{"formula": "monoclinic (P21/c) ZrO2 with Al on 3.12% of the cation sites, Y on 3.12% of the cation sites and compensating vacancies on 1.56% of the O sites", "case": "stress-free, one quasi-random Zr30AlYO63 cell", "xc": "r2SCAN+rVV10", "remark": "not checked against measurements", "ε∞ (mean)": 4.80}
{"formula": "tetragonal P42/nmc ZrO2 co-doped with V on 12.5% of cation sites and N on 6.25% of anion sites", "case": "fully relaxed, single Zr28V4O60N4 SQS", "xc": "HSE06", "remark": "not checked against measurements; the tetragonal cell is distorted, and is tetragonal only on average", "ε∞ (mean)": 4.98}
{"formula": "t-phase (P42/nmc) HfO2 with Ce dopants on 6.25% of cation sites filling adjacent cation planes in turn, planes normal to b in the polar phase", "case": "Hf30Ce2O64 cell at its equilibrium lattice parameters", "xc": "LDA", "remark": "not checked against measurements", "ε∞ (mean)": 5.40}
{"formula": "tetragonal (P42/nmc) HfO2 with Lu on 3.12% of the cation sites and Nb on 3.12% of the cation sites", "case": "stress-free, one quasi-random Hf30LuNbO64 cell", "xc": "PBEsol", "remark": "not checked against measurements", "ε∞ (mean)": 5.21}
{"formula": "tetragonal (P42/nmc) HfO2 with Ti on 12.5% of the cation sites", "case": "clamped to the polar phase's (111) plane at 0% biaxial strain, in its own lowest orientation, one quasi-random Hf28Ti4O64 cell", "xc": "r2SCAN", "remark": "not checked against measurements; the tetragonal cell is distorted, and is tetragonal only on average", "ε∞ (mean)": 4.85}
{"formula": "HfO2:La,Si (P21/c monoclinic), La on 6.25% and Si on 3.12% of cation sites, compensating vacancies on 1.56% of O sites", "case": "fully relaxed, single Hf29La2SiO63 SQS", "xc": "HSE06", "remark": "not checked against measurements", "ε∞ (mean)": 4.17}
{"formula": "polar orthorhombic ZrO2 (space group 29) with cation-site Fe at 18.8% and compensating O vacancies on 4.69% of the O sublattice", "case": "fully relaxed, single Zr26Fe6O61 SQS", "xc": "PBEsol", "remark": "not checked against measurements; the gap is narrow, which makes responses unsure", "ε∞ (mean)": 5.96}
{"formula": "Mo-doped monoclinic ZrO2 (P21/c) with 12.5% of cation sites doped and charge-compensating cation vacancies on 6.25% of cation sites", "case": "fully relaxed, single Zr26Mo4O64 SQS", "xc": "r2SCAN", "remark": "not checked against measurements", "ε∞ (mean)": 5.00}
{"formula": "Ce-substituted Pca2₁ Hf0.25Zr0.75O2, 3.12% of cation sites", "case": "fully relaxed, single Zr24Hf7CeO64 SQS", "xc": "r2SCAN+rVV10", "remark": "not checked against measurements", "ε∞ (mean)": 5.05}
{"formula": "Sn-doped t-ZrO2 (P42/nmc, 25% Sn on cation sites)", "case": "fully relaxed, single Zr24Sn8O64 SQS", "xc": "LDA", "remark": "not checked against measurements", "ε∞ (mean)": 5.38}
{"formula": "monoclinic (P21/c) ZrO2 with Sb on 18.8% of the cation sites and compensating vacancies on 4.69% of the O sites", "case": "stress-free, one quasi-random Zr26Sb6O61 cell", "xc": "HSE06", "remark": "not checked against measurements", "ε∞ (mean)": 4.73}
{"formula": "tetragonal (P42/nmc) ZrO2 with Al on 6.25% of the cation sites, Ge on 3.12% of the cation sites and compensating vacancies on 1.56% of the O sites", "case": "stress-free, one quasi-random Zr29Al2GeO63 cell", "xc": "LDA", "remark": "not checked against measurements", "ε∞ (mean)": 5.38}